First-principles data

Q: What does r²SCAN + a Boltzmann size-effect model give for Heusler LiAg2In (space group Fm-3m) ((110) top surface, current in that plane and perpendicular to [1-10], single crystal with fully diffuse surfaces) (remark: not checked against measurements; its bulk resistivity comes from a calculation that missed its lab check)?
A: The thin-film resistivity at 295 K (5 nm thick) is 14.7 μΩ cm, the thin-film resistivity at 295 K (10 nm thick) is 11.4 μΩ cm and the thin-film resistivity at 295 K (20 nm thick) is 9.49 μΩ cm.

Q: What does r²SCAN + a Boltzmann size-effect model give for AlB2-type NbB2 (space group P6/mmm) (averaged over orientations, single crystal with fully diffuse surfaces) (remark: not checked against measurements; its bulk resistivity comes from a calculation that missed its lab check)?
A: The thin-film resistivity at 295 K (5 nm thick) is 15.7 μΩ cm, the thin-film resistivity at 295 K (10 nm thick) is 12.7 μΩ cm, the thin-film resistivity at 295 K (20 nm thick) is 11.2 μΩ cm and the thin-film resistivity at 295 K (50 nm thick) is 10.3 μΩ cm.

Q: What does r²SCAN + a Boltzmann size-effect model give for Au2InGa2 (space group P63/mmc) (averaged over orientations, single crystal with fully diffuse surfaces) (remark: not checked against measurements; its bulk resistivity comes from a calculation that missed its lab check)?
A: The thin-film resistivity at 295 K (5 nm thick) is 26.7 μΩ cm, the thin-film resistivity at 295 K (10 nm thick) is 20.2 μΩ cm, the thin-film resistivity at 295 K (20 nm thick) is 16.6 μΩ cm and the thin-film resistivity at 295 K (50 nm thick) is 14.5 μΩ cm.

Task: estimate the r²SCAN + a Boltzmann size-effect model result for tetragonal LiBi (space group P4/mmm) ((001) top surface, current in that plane and perpendicular to [100], single crystal with fully diffuse surfaces) (remark: not checked against measurements; its bulk resistivity comes from a calculation that missed its lab check).
Answer: thin-film resistivity at 295 K (5 nm thick) 11.9 μΩ cm, thin-film resistivity at 295 K (10 nm thick) 10.9 μΩ cm and thin-film resistivity at 295 K (20 nm thick) 10.4 μΩ cm

Q: What does RPBE + a Boltzmann size-effect model give for orthorhombic Ca2MgPd2 (space group Immm) (averaged over orientations, single crystal with fully diffuse surfaces) (remark: not checked against measurements; its bulk resistivity comes from a calculation that missed its lab check)?
A: The thin-film resistivity at 295 K (5 nm thick) is 20.6 μΩ cm, the thin-film resistivity at 295 K (10 nm thick) is 14.2 μΩ cm, the thin-film resistivity at 295 K (20 nm thick) is 10.5 μΩ cm and the thin-film resistivity at 295 K (50 nm thick) is 8.17 μΩ cm.

Task: estimate the r²SCAN + a Boltzmann size-effect model result for Cu3Au-type TaIr3 ((110) top surface, current along [001], single crystal with fully diffuse surfaces) (remark: not checked against measurements; its bulk resistivity comes from a calculation that missed its lab check).
Answer: thin-film resistivity at 295 K (5 nm thick) 18.4 μΩ cm, thin-film resistivity at 295 K (10 nm thick) 13.8 μΩ cm and thin-film resistivity at 295 K (20 nm thick) 11.0 μΩ cm

Q: What does r²SCAN + a Boltzmann size-effect model give for C49-TiSi2 ((110) top surface, current along [001], single crystal with fully diffuse surfaces) (remark: not checked against measurements; its bulk resistivity comes from a calculation that missed its lab check)?
A: The thin-film resistivity at 295 K (5 nm thick) is 28.5 μΩ cm, the thin-film resistivity at 295 K (10 nm thick) is 21.2 μΩ cm and the thin-film resistivity at 295 K (20 nm thick) is 17.1 μΩ cm.

Task: estimate the r²SCAN + a Boltzmann size-effect model result for L12 Al3Zr (averaged over orientations, single crystal with fully diffuse surfaces) (remark: not checked against measurements; its bulk resistivity comes from a calculation that missed its lab check).
Answer: thin-film resistivity at 295 K (5 nm thick) 18.9 μΩ cm, thin-film resistivity at 295 K (10 nm thick) 14.4 μΩ cm, thin-film resistivity at 295 K (20 nm thick) 12.0 μΩ cm and thin-film resistivity at 295 K (50 nm thick) 10.6 μΩ cm

Task: estimate the PBEsol + a Boltzmann size-effect model result for Cd3In (space group Pm-3m) ((111) top surface, current in that plane and perpendicular to [10-1], single crystal with fully diffuse surfaces) (remark: not checked against measurements; its bulk resistivity comes from a calculation that missed its lab check; the lattice has imaginary phonons at 295 K in one or more functionals).
Answer: thin-film resistivity at 295 K (5 nm thick) 15.1 μΩ cm, thin-film resistivity at 295 K (10 nm thick) 11.6 μΩ cm and thin-film resistivity at 295 K (20 nm thick) 9.68 μΩ cm

Task: estimate the r²SCAN + a Boltzmann size-effect model result for tetragonal YAu2 (space group I4/mmm) ((100) top surface, current along [010], single crystal with fully diffuse surfaces) (remark: not checked against measurements; its bulk resistivity comes from a calculation that missed its lab check).
Answer: thin-film resistivity at 295 K (5 nm thick) 26.0 μΩ cm, thin-film resistivity at 295 K (10 nm thick) 19.2 μΩ cm and thin-film resistivity at 295 K (20 nm thick) 15.5 μΩ cm

Task: estimate the PBEsol + a Boltzmann size-effect model result for hexagonal LuRh3B2 (space group P6/mmm) (averaged over orientations, single crystal with fully diffuse surfaces) (remark: not checked against measurements; its bulk resistivity comes from a calculation that missed its lab check).
Answer: thin-film resistivity at 295 K (5 nm thick) 89.5 μΩ cm, thin-film resistivity at 295 K (10 nm thick) 73.9 μΩ cm, thin-film resistivity at 295 K (20 nm thick) 66.0 μΩ cm and thin-film resistivity at 295 K (50 nm thick) 61.5 μΩ cm

Q: What does PBEsol + a Boltzmann size-effect model give for CaCu5-type SrCu5 (space group P6/mmm) (averaged over orientations, single crystal with fully diffuse surfaces) (remark: not checked against measurements; its bulk resistivity comes from a calculation that missed its lab check)?
A: The thin-film resistivity at 295 K (5 nm thick) is 22.7 μΩ cm, the thin-film resistivity at 295 K (10 nm thick) is 17.1 μΩ cm, the thin-film resistivity at 295 K (20 nm thick) is 14.1 μΩ cm and the thin-film resistivity at 295 K (50 nm thick) is 12.3 μΩ cm.